First-principles data

Cr$_5$Al$_8$ [R3m, no. 160] / optPBE-vdW / D(E) averaged from about 0.4 eV below to about 0.4 eV above E$_F$ 0.833 states/eV per atom / spin polarization near the Fermi level 0.34 % / maximum local spin moment 0.836 Bohr magnetons
Nb$_4$AlC$_3$ MAX phase, substitutional Mo on the Nb site (3-fold site), 4.17% Mo-doped / DFT (r2SCAN) / D(E) averaged from about 0.4 eV below to about 0.4 eV above E$_F$ 0.320 states/eV per atom
Y2Pt3PdGa4 [C222], Al substituting for Ga (site 2 of 3), 1 in 12 / DFT-PBEsol / D(E) averaged from about 0.4 eV below to about 0.4 eV above E$_F$ 0.537 states/eV per atom
WMo5N3 [P3m1], neutral Mo-on-W antisite, 36-atom cell / DFT-PBEsol / D(E) averaged from about 0.4 eV below to about 0.4 eV above E$_F$ 0.574 states/eV per atom
TaCo$_2$P$_2$ [P$\bar{3}$m1, no. 164], substitutional Cl on the P site, substituted fraction x = 1/12 / DFT (r2SCAN) / D(E) averaged from about 0.4 eV below to about 0.4 eV above E$_F$ 0.569 states/eV per atom
Lu$_2$Au$_2$Sn [P4$_2$/mnm, no. 136] / HISS / D(E) averaged from about 0.4 eV below to about 0.4 eV above E$_F$ 0.279 states/eV per atom
Ba$_3$Au$_8$Sn$_3$ [P$\bar{1}$, no. 2], substitutional As on the Sn site (5-fold site), substituted fraction x = 1/6 / DFT-PBEsol / D(E) averaged from about 0.4 eV below to about 0.4 eV above E$_F$ 0.402 states/eV per atom
Pt$_5$PdAg$_2$ [C2/m, no. 12] / MS-PBEl / D(E) averaged from about 0.4 eV below to about 0.4 eV above E$_F$ 1.193 states/eV per atom
YAu$_3$ [Pmmn, no. 59] / DFT-PBEsol / D(E) averaged from about 0.4 eV below to about 0.4 eV above E$_F$ 0.354 states/eV per atom / G$_{VRH}$ 34.38 GPa / Young's modulus E in the Hill approximation 94.44 GPa / ν$_H$ 0.373 / v$_L$ (polycrystal) 3.397 km/s / polycrystalline transverse sound velocity 1.527 km/s
TaRu$_3$IrCo$_3$ [P$\bar{4}$m2, no. 115] / hybrid DFT (HSE06) / D(E) averaged from about 0.4 eV below to about 0.4 eV above E$_F$ 0.660 states/eV per atom
Mg$_3$Si$_2$ [P4/mbm, no. 127], neutral Kr interstitial, supercell size: 40 atoms / SCAN+rVV10 / D(E) averaged from about 0.4 eV below to about 0.4 eV above E$_F$ 0.270 states/eV per atom
AlB$_2$ [P6/mmm, no. 191], substitutional Cu on the Al site, substituted fraction x = 1/8 / DFT-PBEsol / D(E) averaged from about 0.4 eV below to about 0.4 eV above E$_F$ 0.126 states/eV per atom
Fe$_6$Pt$_5$Ni [Immm, no. 71], neutral Pt vacancy (site 3 of 3), supercell size: 36 atoms / BEEF-vdW / D(E) averaged from about 0.4 eV below to about 0.4 eV above E$_F$ 0.765 states/eV per atom / spin polarization near the Fermi level -45.16 % / total magnetization of the cell 58.15 Bohr magnetons / maximum local spin moment 2.894 Bohr magnetons
BaPt3 [C2/m], Hf substituting for Ba (20-fold site), 1 in 9 / HSE12s / D(E) averaged from about 0.4 eV below to about 0.4 eV above E$_F$ 0.458 states/eV per atom
TiNbWAl$_9$ [Cm, no. 8], neutral Al vacancy (next to 8 Al, 3 Nb and 1 Ti), supercell size: 36 atoms / rSCAN / D(E) averaged from about 0.4 eV below to about 0.4 eV above E$_F$ 0.322 states/eV per atom
La$_2$Ru$_2$GeSi [P4mm, no. 99], neutral Ru vacancy, supercell size: 24 atoms / hybrid DFT (HSE06) / D(E) averaged from about 0.4 eV below to about 0.4 eV above E$_F$ 0.583 states/eV per atom
AgCu$_{19}$ [P$\bar{1}$, no. 2], neutral Cu vacancy (site 9 of 10), supercell size: 40 atoms / HSE12s / D(E) averaged from about 0.4 eV below to about 0.4 eV above E$_F$ 0.220 states/eV per atom
CaYNi$_2$As$_2$ [P$\bar{3}$m1, no. 164], substitutional Na on the Ca site, substituted fraction x = 1/4 / HSE03 / D(E) averaged from about 0.4 eV below to about 0.4 eV above E$_F$ 0.328 states/eV per atom
TiNbMo$_6$ [P4/mmm, no. 123] / DFT (r2SCAN) / D(E) averaged from about 0.4 eV below to about 0.4 eV above E$_F$ 0.625 states/eV per atom
Ni8Al [I4/mmm], neutral N interstitial, 27-atom cell / DFT-PBEsol / D(E) averaged from about 0.4 eV below to about 0.4 eV above E$_F$ 1.365 states/eV per atom / spin polarization near the Fermi level -28.15 % / total magnetization of the cell 6.553 Bohr magnetons / maximum local spin moment 0.364 Bohr magnetons
CrTi2ZrN4 [R3m], C substituting for N (next to 3 Cr and 3 Ti), 1 in 16 / DFT-PBEsol / D(E) averaged from about 0.4 eV below to about 0.4 eV above E$_F$ 0.392 states/eV per atom / spin polarization near the Fermi level 3.64 % / total magnetization of the cell 8.247 Bohr magnetons / maximum local spin moment 2.007 Bohr magnetons
Ca$_2$Pt$_7$GaP$_3$ [F222, no. 22], substitutional Se on the P site (4-fold site), substituted fraction x = 1/12 / DFT-PBEsol (remark: doubtful: it relaxed to a cell whose proportions differ from the given one's by over 8%) / D(E) averaged from about 0.4 eV below to about 0.4 eV above E$_F$ 0.321 states/eV per atom
Y$_2$ScGa$_6$ [P$\bar{3}$1m, no. 162], neutral Sc vacancy, supercell size: 54 atoms / DFT (r2SCAN) / D(E) averaged from about 0.4 eV below to about 0.4 eV above E$_F$ 0.403 states/eV per atom
Ag$_4$CuIn [Cm, no. 8] / hybrid DFT (HSE06) / D(E) averaged from about 0.4 eV below to about 0.4 eV above E$_F$ 0.233 states/eV per atom